| compound | symmetry | system | method | remark | result |
|---|---|---|---|---|---|
| wurtzite gallium(III) nitride | - | substitutional Zn impurity at the Ga site next to a substitutional Be impurity at the Ga site, charge -1, spin 1/2, about C1 symmetry, nucleus: Ga with 4 N at 1.93 to 1.96 Å, 1.96 Å from the atom with the most spin | r²SCAN on HSE06 geometries | the isotropic part lacks core polarization; in a test radical the isotropic part was over 25% off the all-electron value | ⁶⁹Ga isotropic hyperfine coupling -93.6 MHz; dipolar hyperfine coupling T(⁶⁹Ga) (A∥ = A_iso + 2T) 2.40 MHz |
| the reaction CH3I* → CH3* + I* on Co/Si-terminated CoSi2(110) | - | - | harmonic transition-state theory on r²SCAN+rVV10//rev-vdW-DF2 | the same calculation in rev-vdW-DF2 missed its lab check on barriers | log10 of the forward rate constant in s⁻¹ at 200 °C 4.1; log10 of the forward rate constant in s⁻¹ at 300 °C 5.6; log10 of the forward rate constant in s⁻¹ at 400 °C 6.6; log10 of the site-normalized backward rate constant in s⁻¹ at unit coverages, 300 °C -6.4; log10 of the fraction of gas-phase collisions with the surface that lead to reaction at 300 °C -2.3 |
| reaction COH* → OH* + C* on Al/Cu-terminated η2-CuAl(001) (axes b < c < a) | - | - | harmonic transition-state theory on optB88-vdW//rev-vdW-DF2 | the same calculation in rev-vdW-DF2 missed its lab check on barriers | log10 of the forward rate constant in s⁻¹ at 200 °C 12.7; log10 of the forward rate constant in s⁻¹ at 300 °C 12.8; log10 of the forward rate constant in s⁻¹ at 400 °C 12.9; log10 of the site-normalized backward rate constant in s⁻¹ at unit coverages, 300 °C -2.5 |
| monoclinic hafnia | P2₁/c, monoclinic | substitutional Ti impurity at the Hf site next to a substitutional Si impurity at the Hf site, charge -1, spin 1/2, about C1 symmetry, nucleus: Ti with 7 O at 2.01 to 2.33 Å and 1 Si at 2.83 Å, part of the defect and with the most spin | DFT-HSE06 | transition-metal guests' couplings missed their lab check; the orbital term is left out, and may be large | ⁴⁷Ti anisotropic hyperfine coupling b (A∥ = a + 2b) 16.4 MHz |